First-principles data

Formula	Space group	Functional	Total magnetic moment per atom [μ_B/atom]
SiO₂	#6	r2SCAN	0.0
wurtzite CdSe	-	r2SCAN	0.0